[DFT-HSE06] BaFeS2O8 in P-3m1, no. 164, -1.5% [0001] uniaxial strain: net magnetic moment μ = 0.33 μB/atom
[DFT-r2SCAN] Co3Pt2Cu in C2/m, no. 12, -2.25% (001) biaxial strain, out-of-plane dimension fixed: net magnetic moment μ = 1.03 μB/atom